Calculated properties

CHCHCHCHC* → CHCHCHC* + CH* on Ir(111)
functional: r2SCAN+rVV10//rev-vdW-DF2
remark: not checked against measurements
reaction energy at infinite separation of the adsorbed species: -0.13 eV

neutral Ne atom interacting with a neutral Ba atom in vacuum, lowest state found, E(AB) − E(A) − E(B)
functional: scalar-relativistic CCSD(T)
remark: not checked against measurements
interaction potential at an internuclear distance of 3.25 Å: 0.120 eV
interaction potential at an internuclear distance of 3.5 Å: 0.083 eV

rupture of the Si–N linkage of Si(OH)₃–NHSiH₃ (a molecular model of silicon nitride) on reaction with the F⁻ ion in water, 1 further explicit water, etchant at 1 mol/L, associative path
functional: ωB97M-V/SMD//B3LYP-D4
remark: this method missed its lab check; with so few waters the separated reactants lie too high, so the etchant seems too reactive
electronic energy of the product complex relative to the isolated reactants: -74.1 kJ/mol

prereaction complex for gas-phase formation of MoH(OH)Cl₄ from MoCl₄ and H₂O by oxidative addition (OA), spin triplet
functional: ωB97M-V//ωB97X-D3(BJ)
remark: not checked against measurements
enthalpy at 298 K with respect to the infinitely separated reactants: -64.9 kJ/mol

gas-phase ion-pair formation e⁻ + nPrOH → CH3CH2CH2O⁺ (rearranged) + H⁻ + e⁻, parent molecule: 1-propanol
functional: B2GP-PLYP-D3(BJ)//ωB97X-D3(BJ)
remark: not checked against measurements
thermodynamic energy threshold E_thr at 0 K: 9.92 eV

wurtzite-structure AlN containing 16.7 at.% indium and 16.7 at.% yttrium relative to total cations, zero external stress, random alloy modelled by one Al₃₂In₈Y₈N₄₈ SQS
functional: r²SCAN
remark: not checked against measurements
a-axis lattice constant: 3.295 Å
unit-cell parameter c: 5.217 Å

a-In–Ga–Zn–O with cation ratio In:Ga:Zn = 5:1:6, O atom (bonded to 3 In and 1 Zn; 3.16 Å from the defect) at an O vacancy (charge 0; the missing O was bonded to 1 In and 3 Zn; nearest metals In at 1.5 Å, Zn at 1.5 Å, Zn at 2.4 Å, Zn at 2.9 Å and In at 3.5 Å)
functional: r²SCAN
remark: such values missed their lab check; a learned potential made the glass; it may ionize in a larger cell
C_Q(¹⁷O): 2.56 MHz
EFG asymmetry parameter η: 0.54

[Zn(C₆H₅O₇)(OH)(H₂O)]²⁻ dissolved in water, distorted trigonal bipyramidal, singlet, ligand bound by 1 alcohol OH and 2 carboxyl O, protonated at coordinated alcohol O; ligand, in any protonation state: citrate
functional: ωB97M-V/SMD//B3LYP-D4 with no outer waters
min. WBI, Zn–O(ligand carboxyl): 0.13
highest Zn–O(carboxyl) Wiberg bond order: 0.14
Wiberg bond order from Zn to the ligand's alcohol OH: 0.08
WBI of the Zn–O(hydroxide) bond: 0.25
Zn–OH2 Wiberg bond index: 0.08

gadolinium and fluorine co-doped monoclinic Hf₀.₅Zr₀.₅O₂ (P21/c) with cation-site and anion-site dopant fractions of 6.25% and 3.12% respectively, zero external stress, random alloy modelled by one Hf₁₅Zr₁₅Gd₂O₆₂F₂ SQS
functional: GGA-PBEsol
remark: not checked against measurements; 4f levels left out
computed energy band gap (counting any defect levels): 3.81 eV

Pt in Fm-3m, free-standing 0.74 nm diameter [110] nanowire, 8 atoms per repeat
functional: RPBE on rescaled PBEsol geometries
remark: functionals differ widely on its moments
density of states at the Fermi level: 1.77 states/(eV atom)

otherwise H-covered Ge(110), reaction CH3* + H* → CH4(g) (recombinative desorption) at two bonded surface atoms (Ge-CH3 and Sn-H), 1.36 nm² cell
functional: transition-state theory on RPBE//r2SCAN+rVV10
remark: r2SCAN+rVV10 missed its lab check on barriers; a higher saddle may lie on the way; the surface rearranged as it relaxed
log₁₀ of the first-order rate constant for barrier crossing at 300 °C, in s⁻¹: -2.9
log₁₀ of the first-order rate constant for barrier crossing at 400 °C, in s⁻¹: -0.4
log₁₀ of the first-order rate constant for barrier crossing at 500 °C, in s⁻¹: 1.4

gas-phase reaction SiH3(nPr) → SiH4 + propene
functional: transition-state theory on r2SCAN-D4//PBE0-D3(BJ)
remark: not checked against measurements
base-10 logarithm of the high-pressure limiting rate constant (in s⁻¹) at 200 °C: -19.7
base-10 logarithm of the high-pressure limiting rate constant (in s⁻¹) at 300 °C: -14.0
base-10 logarithm of the high-pressure limiting rate constant (in s⁻¹) at 400 °C: -9.9